First-principles data

Within r²SCAN, α-lithium oxide is found to have an effective mass of electrons of 0.52 m0.
RbHoSeS (space group R3m) was studied in r2SCAN+rVV10, where its electron DOS effective mass equals 1.3 m0, its 300 K effective density of conduction-band states NC equals 3.8e+19 cm⁻³, its CB1–CB2 separation equals 2.56 eV, its mh* equals 0.78 m0, its hole DOS effective mass equals 1.6 m0 and its effective valence band density of states (300 K) equals 5.2e+19 cm⁻³.
Within r²SCAN, AtBaBiO6 (space group P312) is found to have an electron eff. mass (ab plane) of 3.5 m0 and an electron effective mass along c of 1.5 m0.
Within r²SCAN, ZrCuZn11 (space group C2/m) is found to have a ρλ product along the least favorable axis of 27.4 ×10⁻¹⁶ Ω m².
Within r2SCAN+rVV10, TlHfSe2F (space group P21/m) is found to have a hole effective mass at 7° from the c axis of 0.62 m0, a mh* along b of 1.2 m0 and a hole effective mass at 7° from the a* axis of 3.3 m0.
Within r²SCAN, AgMgSc2 (space group P4/mmm) is found to have a Mg quadrupolar coupling constant CQ (absolute value) of 3.19 MHz, a highest ν_NQR(Mg) of 0.958 MHz, a principal EFG component Vzz at the Ag site of -3.40 ×10²¹ V/m² and an Ag-site field-gradient asymmetry parameter of 0.00.
Within r²SCAN, MnPd5Pt2 (space group Pbam) is found to have a total DOS at the Fermi energy calculated with SOC of 1.16 per eV per atom.
Within r²SCAN, Nd3O7Ru (space group Amm2) is found to have a M_tot (excl. 4f) of 0.00 μB per formula unit.
K2Nb5O15Y (space group Cmmm) was studied in r2SCAN + spin-orbit coupling, where its SOC-induced valence-band spin splitting equals 0.00 meV, its linear-in-k valence-band spin-splitting parameter equals 0.00 eV Å, its conduction-band spin splitting equals 0.00 meV and its coefficient α of the linear-in-k spin splitting in the conduction band equals 0.00 eV Å.
Within r²SCAN, Rh3YZr2 (space group P4/mmm) is found to have a density of states at the Fermi energy of 0.77 per eV per atom.
Within r²SCAN, Hf3V8Zr (space group P3m1) is found to have a total DOS at the Fermi energy calculated with SOC of 1.30 per eV per atom and a spin-orbit-corrected cohesive energy E_coh of 5.03 eV/atom.
Within r²SCAN, AuMg2SiSr (space group I4mm) is found to have a Sr 4d contribution to N(EF) in states per eV per Sr atom of 0.55, an Au 5d contribution to N(EF) in states per eV per Au atom of 0.052 and a Si 3p contribution to N(EF) in states per eV per Si atom of 0.42.